Computed values

When GaPt3 [I4/mcm] is calculated with rev-vdW-DF2, the electronic density of states near the Fermi level (within about 0.2 eV) is 0.540 states/eV per atom.